[DFT (PBEsol)] PdIn2 (I4/mmm), (010) surface, 9.1 Å film: surface energy = 0.8 J/m²
[DFT-LDA] CsSc3Au2Te6 (C2/m), (110) surface, 8.0 Å film: surface energy = 0.5 J/m²
[DFT (PBE)] Na₂S (disodium sulfide) (Pnma), (001) slab, 16.6 Å thin film (remark: doubtful: it includes the strain energy of another functional's geometry): surface energy = 0.4 J/m²
[r2SCAN meta-GGA] rutile vanadium(IV) oxide(100) surface, 6.8 Å thin film: surface energy = 0.8 J/m²
[r2SCAN meta-GGA] YTiSi(100) surface (P4/nmm), 4.0 Å thin film (remark: doubtful: it includes the strain energy of another functional's geometry): surface energy = 1.5 J/m²
[DFT (PBEsol)] LiSc(110) surface (P4/mmm), 12.5 Å thin film: surface energy = 0.9 J/m²
[r2SCAN meta-GGA] ZrTiSi₄(010) surface (Amm2), 7.2 Å thin film: surface energy = 2.0 J/m²
[vdW-DF-cx] TiSiGe(110) surface (F222), 6.4 Å thin film (remark: doubtful: it includes the strain energy of another functional's geometry): surface energy = 1.9 J/m²
[DFT (PBEsol)] Li₂ClBr(11-20) surface (P3m1), 8.0 Å thin film: surface energy = 0.2 J/m²
[MACE-MPA-0 (machine-learned potential)] CsCl-type LiPb(110) surface, 14.9 Å thin film: surface energy = 0.4 J/m²
[DFT (PBEsol)] LiIr3 (Imm2), (100) surface, 8.0 Å film: surface energy = 2.9 J/m²
[WC] C54 titanium disilicide(100) surface (Fddd), 7.1 Å thin film (remark: doubtful: it includes the strain energy of another functional's geometry): surface energy = 2.3 J/m²
[WC] VW₂Si₆(001) surface (Fmmm), 6.8 Å thin film (remark: doubtful: it includes the strain energy of another functional's geometry): surface energy = 2.5 J/m²
[DFT (PBE)] TaWMo₂(110) surface (Fm-3m), 9.0 Å thin film (remark: doubtful: it includes the strain energy of another functional's geometry): surface energy = 2.9 J/m²
[PET-MAD-S 1.6+D3(BJ) (machine-learned potential)] rutile tin(IV) oxide(001) surface (P4₂/mnm), 8.0 Å thin film: surface energy = 2.4 J/m²
[PET-MAD-S 1.6 (machine-learned potential)] HfTiSi2 (Pmn21), (100) surface, 5.5 Å film: surface energy = 2.0 J/m²